formula; space group; case; theory; remark; result
Cu2ZnSi2; C2/m; +2% biaxial strain in the (001) plane, other dimensions held; HSEsol; -; "electronic density of states near the Fermi level (within about 0.2 eV) 0.240 states/eV per atom; strain energy per atom 8.320 meV per atom; average in-plane stress (tensile positive) 4.439 GPa"
Cu3Al2Sn; Amm2; in the Cu3In2Sn lattice; GGA-PBEsol; -; electronic density of states near the Fermi level (within about 0.2 eV) 0.375 states/eV per atom
LaFeCN; P4/nmm; at 5 GPa; DFT-LDA; -; electronic density of states near the Fermi level (within about 0.2 eV) 0.388 states/eV per atom
LaYNi2Ge4; Amm2; -0.75% biaxial strain in the (001) plane; N12; -; electronic density of states near the Fermi level (within about 0.2 eV) 0.465 states/eV per atom
WCu7; Fm-3m; -; BEEF-vdW; -; electronic density of states near the Fermi level (within about 0.2 eV) 1.085 states/eV per atom
TaVSi; P-62m; -; r²SCAN+SOC; -; "electronic density of states near the Fermi level (within about 0.2 eV) 0.299 states/eV per atom; maximum site-projected spin moment 1.295 μ_B; max. abs. orbital moment on a single atom 0.017 μ_B"
Ag8Li; P-3m1; in the Ag8Cu lattice; DFT-LDA; -; electronic density of states near the Fermi level (within about 0.2 eV) 0.273 states/eV per atom
TiWMn; I4mm; -1% (110) biaxial strain; mBEEF; doubtful: the differences between the cells may be largely numerical noise or rounding; "electronic density of states near the Fermi level (within about 0.2 eV) 0.429 states/eV per atom; average Fermi velocity 5.545 10⁵ m/s"